Calculated properties

Formula  Symmetry  Case  Theory  Calculated widest gap near the Fermi level [eV]  Calculated gap between filled and empty levels [eV]
BaPbHf₂O₆  Amm2  -  HSE  5.074  5.074
K₂Te₃  Pnma  -  DFT-LDA  0.508  0.508
Sc₃InAl₂N₆  Cm  -  HSEsol  2.379  2.379
InGa2AlSb4  P-42m  Sn substituting for Ga, 1 in 8  HSE  0.513  0.000